Task: estimate the rev-vdW-DF2 result for an As_P center in a sheet of Al1 Na1 P2 Se6 (25% As-doped).
Answer: electron affinity (EA) 4.33 eV

Task: estimate the DFT (PBEsol) result for the (010) surface of K2CdO2 (space group Pbcn) (12.3 Å film).
Answer: electron affinity (EA) 2.30 eV

Task: estimate the HSEsol result for ordered Mg0.5Hg0.25Zn0.25Se(100) surface (space group I-42m) (11.9-Å-thick slab).
Answer: electron affinity (EA) 3.96 eV

Q: What does HISS give for an isolated sheet of ordered W0.6Mo0.4S2 (space group Cm) (2-layer) (remark: doubtful)?
A: The electron affinity (EA) is 4.15 eV.

Q: What does HISS give for the (001) surface of KAs (space group P212121) (17.3 Å film)?
A: The electron affinity (EA) is 0.84 eV.

Task: estimate the r2SCAN meta-GGA result for scheelite-type SrZnF4(001) surface (5.8-Å-thick slab).
Answer: electron affinity (EA) 2.48 eV

Task: estimate the DFT (PBEsol) result for Au1 Cs3 Ge4(100) surface (space group Pmmn) (10.7-Å-thick slab).
Answer: electron affinity (EA) 2.35 eV

Task: estimate the DFT (PBEsol) result for the (100) surface of Ag2ClBr (space group Fmm2) (16.8 Å film).
Answer: electron affinity (EA) 4.73 eV

Q: What does HSE06 hybrid DFT give for vanadium(III) oxyfluoride(001) surface (space group P41212) (9.1-Å-thick slab)?
A: The electron affinity (EA) is 3.13 eV.

Q: What does r2SCAN+D3(BJ)-ATM give for the (11-20) surface of LaAuO (space group R-3m) (10.1 Å film)?
A: The electron affinity (EA) is 2.69 eV.

Q: What does rVV10 give for an isolated sheet of ordered Hf0.4Zr0.6Se2 (space group C2/m) (2-layer)?
A: The electron affinity (EA) is 5.24 eV.

Q: What does HSE06 hybrid DFT give for the (11-20) surface of In2Ga2AsSb3 (space group P3m1) (4.4 Å film)?
A: The electron affinity (EA) is 3.49 eV.

Q: What does DFT-LDA give for the (100) surface of GaAl2P2Sb (space group I-4m2) (10.0 Å film)?
A: The electron affinity (EA) is 4.59 eV.

Q: What does LDA+U give for ordered Zr0.5Ti0.5O2(100) surface (space group P-421m) (4.7-Å-thick slab)?
A: The electron affinity (EA) is 4.17 eV.

Q: What does rev-vdW-DF2 give for the (110) surface of AgBSe2 (space group I-42d) (10.0 Å film)?
A: The electron affinity (EA) is 3.90 eV.

Task: estimate the PBEsol+D3(BJ) result for the (100) surface of Na2InGaSe4 (space group I-4) (16.8 Å film).
Answer: electron affinity (EA) 4.11 eV